First-principles data

r2SCAN gives LaNbSe4 in P2/c a formation energy per atom of -1.41 eV atom⁻¹.
r2SCAN+rVV10 gives Sn2P2Te5 in P-3m1 an a-axis length of 4.146 Å, a c of 17.08 Å, a ρ of 6.120 g/cc and an average nearest-neighbor distance ⟨dNN⟩ of 2.917 Å.
AM05 predicts that Ta2Ni in I4/mmm has a density of states within about 0.2 eV of the Fermi energy of 0.929 states/eV per atom and a Fermi velocity averaged over the Fermi surface of 3.901 10⁵ m/s.
r2SCAN predicts that PdSnBi2 in Cmmm (lattice parameters set to PdSnSb2 values) has a density of states within about 0.2 eV of the Fermi energy of 0.520 states/eV per atom.
r2SCAN gives ordered RbAuSe0.75S0.25 in Imm2 a V/N of 32.3 Å³ per atom.
SevenNet-l3i5 (machine-learned potential) gives ZrNiCuSi2 in I-4m2 a formation energy per atom of -0.67 eV atom⁻¹.
HSE06 gives HfRe in Pm-3m (remark: doubtful: it includes the strain energy of another functional's geometry) a formation energy per atom of -0.31 eV atom⁻¹.
r2SCAN predicts that HfZr5N6 in P-6m2 has a formation energy per atom of -1.90 eV atom⁻¹.
PET-MAD-S 1.6 (machine-learned potential) gives SrLaPt2P2 in P-3m1 a V/N of 21.7 Å³ per atom.
PBEsol gives Rb2PtSe2 in Immm a formation energy per atom of -0.89 eV atom⁻¹.
SG4 predicts that ordered NbW0.5Mo0.5 in C2/m has a V/N of 16.4 Å³ per atom.
HSE06 gives TaMn4Os in F-43m a lowest optical-branch frequency at the BZ center (negative for an imaginary mode) of 136.5 cm^-1.